1. CaCuO₂ (space group P4/mmm), antimony replacing calcium (SbCa), 1/8 substitution: LAK density of states within about 0.4 eV of the Fermi level 0.165 states/eV per atom
2. Ta₇NbC₂N₂ (space group Pm): r2SCAN density of states within about 0.4 eV of the Fermi level 0.365 states/eV per atom, energy of mixing from Nb4CN and Ta4CN in the P21/m structure -9.924 meV/atom
3. R8 Ge, substitutional aluminum atom (AlGe) (site 1 of 2), 1/32 substitution: optB86b-vdW density of states within about 0.4 eV of the Fermi level 0.155 states/eV per atom
4. Fe₅Ni₃B₄ (space group Pm): LDA density of states within about 0.4 eV of the Fermi level 0.895 states/eV per atom, spin polarisation near the Fermi level -29.53 %, largest spin moment on one atom 1.811 μB
5. Hf₂Zr₃TaN₆ (space group P3m1): PBE density of states within about 0.4 eV of the Fermi level 0.292 states/eV per atom
6. BiInAsSb (space group R3m), neutral As-on-Bi antisite, 28-atom cell: PBE density of states within about 0.4 eV of the Fermi level 0.534 states/eV per atom
7. bcc Mg: r²SCAN+D3(BJ) density of states within about 0.4 eV of the Fermi level 0.411 states/eV per atom, elastic constant C11 32.38 GPa, elastic constant C12 45.20 GPa, elastic constant C44 43.39 GPa
8. C40 VSi₂, germanium replacing silicon (Ge_Si), 16.7% Ge-doped: TPSS density of states within about 0.4 eV of the Fermi level 0.465 states/eV per atom
9. MgY2Ge2 (space group P4/mbm), La substituting for Y, 1 in 12: PBE density of states within about 0.4 eV of the Fermi level 0.330 states/eV per atom
10. MnCoSn₂ (space group Fm3̄m), lead replacing tin (PbSn), 25% Pb-doped: PBEsol (remark: not the ground state; doubtful) density of states within about 0.4 eV of the Fermi level 1.013 states/eV per atom, largest spin moment on one atom 3.019 μB
11. W3Mo5N8 (space group P-6m2), P substituting for N (site 4 of 4), 12.5% P: AM05 density of states within about 0.4 eV of the Fermi level 0.431 states/eV per atom
12. TiNi2Al (space group Fm-3m), neutral Ni vacancy, 32-atom cell: r2SCAN density of states within about 0.4 eV of the Fermi level 0.746 states/eV per atom
13. Fe₂CoNiB₄ (space group Pm): WC density of states within about 0.4 eV of the Fermi level 0.560 states/eV per atom, spin polarisation near the Fermi level -39.04 %, largest spin moment on one atom 0.701 μB
14. Ni₅AgIn₆ (space group Pmmm), cadmium replacing indium (CdIn) (next to 2 Ag and 4 Ni), 16.7% Cd-doped: PBEsol density of states within about 0.4 eV of the Fermi level 0.582 states/eV per atom
15. Ga₃AlN₃As (space group P3m1), neutral missing nitrogen atom (VN) (site 3 of 6), 48 atoms per supercell: r²SCAN+D4 density of states within about 0.4 eV of the Fermi level 0.130 states/eV per atom
16. TaNb₂N₃ (space group Amm2), neutral missing nitrogen atom (VN) (next to 2 Nb and 4 Ta), 30 atoms per supercell: PBEsol density of states within about 0.4 eV of the Fermi level 0.220 states/eV per atom
17. ReNi₂In (space group Fm3̄m): r2SCAN density of states within about 0.4 eV of the Fermi level 0.852 states/eV per atom, spin polarisation near the Fermi level 6.78 %, largest spin moment on one atom 1.258 μB
18. In₂GaAs₂Sb (space group P3m1), tin replacing indium (SnIn) (next to 4 As), 25% Sn-doped: PBEsol density of states within about 0.4 eV of the Fermi level 0.203 states/eV per atom
19. NaAlSi (space group P4/nmm), Ge substituting for Si, 1 in 8: LDA density of states within about 0.4 eV of the Fermi level 0.147 states/eV per atom
20. TiNiSi₂ (space group Pmm2), zinc replacing silicon (ZnSi) (site 1 of 2), 1/16 substitution: r2SCAN density of states within about 0.4 eV of the Fermi level 0.474 states/eV per atom
21. LiGa₃ (space group Pm3̄m), hafnium replacing lithium (HfLi), 1/8 substitution: PBEsol density of states within about 0.4 eV of the Fermi level 0.349 states/eV per atom
22. CsCl-type LiAg: PBEsol (remark: doubtful) density of states within about 0.4 eV of the Fermi level 0.262 states/eV per atom
23. TiWAl6 (space group C2/m), neutral H interstitial, 24-atom cell: r2SCAN density of states within about 0.4 eV of the Fermi level 0.264 states/eV per atom
24. Zr₃NbN₄ (space group Cmmm), carbon replacing nitrogen (CN) (next to 1 Nb and 5 Zr), 1/16 substitution: PW91 density of states within about 0.4 eV of the Fermi level 0.346 states/eV per atom